1. MoO₂Br₂* → MoO₂Br* + Br* on Mo(110) precovered with 5.3 Br/nm², 1.12 nm² cell: harmonic transition-state theory on r2SCAN+rVV10//rev-vdW-DF2 (remark: the same calculation in rev-vdW-DF2 missed its lab check on clean surfaces' barriers; the layer rearranges into a higher form than its reference, and a lower one may exist; the barrier may be too high, as the path starts above the reactants' lowest state; may be too fast, as any rise to the separated fragments isn't counted) log10 of the rate constant of the forward reaction in s⁻¹ at 200 °C 7.3, log10 of the rate constant of the forward reaction in s⁻¹ at 300 °C 8.3, log10 of the rate constant of the forward reaction in s⁻¹ at 400 °C 8.9
2. reaction Ru(PhEt)* + O* → Ru(cyclo[C(CH2CH2)CHCHCHCHCH])* + OH* on Ru(10-15), PhEt: ethylbenzene: harmonic transition-state theory on RPBE//rev-vdW-DF2 log10 of the forward reaction rate per site in s⁻¹ at unit coverages and 200 °C -7.7, log10 of the forward reaction rate per site in s⁻¹ at unit coverages and 300 °C -4.2, log10 of the forward reaction rate per site in s⁻¹ at unit coverages and 400 °C -1.7, log10 of the reverse rate coefficient in s⁻¹ per surface site at 300 °C, for unit coverages of the reacting species -4.3
3. the reaction N(CH3)2* → CH3NCH2* + H* on Hf/N-terminated HfN(100): harmonic transition-state theory on rev-vdW-DF2 (remark: this method missed its lab check on barriers; the program warned about an electronic state; the barrier may be too low, as DFT didn't follow the whole path) log10 of the rate constant of the forward reaction in s⁻¹ at 200 °C 4.2, log10 of the rate constant of the forward reaction in s⁻¹ at 300 °C 5.6, log10 of the rate constant of the forward reaction in s⁻¹ at 400 °C 6.5, log10 of the reverse rate coefficient in s⁻¹ per surface site at 300 °C, for unit coverages of the reacting species 6.5
4. CHC* → CH* + C* on I-precovered Rh(111) (4.0 I/nm²), 1.01 nm² cell: harmonic transition-state theory on optB88-vdW//rev-vdW-DF2 (remark: the same calculation in rev-vdW-DF2 missed its lab check on clean surfaces' barriers; the saddle has no imaginary mode on a rigid slab; the barrier may be too low, as DFT didn't follow the whole path) log10 of the rate constant of the forward reaction in s⁻¹ at 200 °C 4.6, log10 of the rate constant of the forward reaction in s⁻¹ at 300 °C 6.1, log10 of the rate constant of the forward reaction in s⁻¹ at 400 °C 7.2, log10 of the reverse rate coefficient in s⁻¹ per surface site at 300 °C, for unit coverages of the reacting species 2.8
5. elementary step CH₃OH* + * → CH₃O* + H* on C54-TiSi₂(111) with Si termination: harmonic transition-state theory on rev-vdW-DF2 (remark: this method missed its lab check on barriers) log10 of the rate constant of the forward reaction in s⁻¹ at 200 °C 10.1, log10 of the rate constant of the forward reaction in s⁻¹ at 300 °C 10.6, log10 of the rate constant of the forward reaction in s⁻¹ at 400 °C 10.9, log10 of the reverse rate coefficient in s⁻¹ per surface site at 300 °C, for unit coverages of the reacting species 2.8, common logarithm of the reaction probability per molecule striking the surface from the gas at 300 °C -2.0
6. COH(ads) → OH(ads) + C(ads) on Ir(111): harmonic transition-state theory on optB88-vdW//rev-vdW-DF2 (remark: the same calculation in rev-vdW-DF2 missed its lab check on barriers) log10 of the rate constant of the forward reaction in s⁻¹ at 200 °C -5.2, log10 of the rate constant of the forward reaction in s⁻¹ at 300 °C -2.1, log10 of the rate constant of the forward reaction in s⁻¹ at 400 °C 0.1, log10 of the reverse rate coefficient in s⁻¹ per surface site at 300 °C, for unit coverages of the reacting species 5.4
7. reaction of adsorbed MoCl₄ with adsorbed H to produce adsorbed MoCl₃ and HCl on the Mo/N-terminated (001) surface of β-Mo₂N: harmonic transition-state theory on rev-vdW-DF2 (remark: this method missed its lab check on barriers; only an estimate, as no saddle converged) log10 of the forward reaction rate per site in s⁻¹ at unit coverages and 200 °C -13.7, log10 of the forward reaction rate per site in s⁻¹ at unit coverages and 300 °C -8.8, log10 of the forward reaction rate per site in s⁻¹ at unit coverages and 400 °C -5.4, log10 of the reverse rate coefficient in s⁻¹ per surface site at 300 °C, for unit coverages of the reacting species 8.8
8. the reaction SiBrCl2* → SiCl2* + Br* on Si-terminated hexagonal MoSi2(10-11): harmonic transition-state theory on optB88-vdW//rev-vdW-DF2 (remark: the same calculation in rev-vdW-DF2 missed its lab check on barriers; the surface itself rearranges) log10 of the rate constant of the forward reaction in s⁻¹ at 200 °C 11.4, log10 of the rate constant of the forward reaction in s⁻¹ at 300 °C 11.7, log10 of the rate constant of the forward reaction in s⁻¹ at 400 °C 11.9, log10 of the reverse rate coefficient in s⁻¹ per surface site at 300 °C, for unit coverages of the reacting species 4.0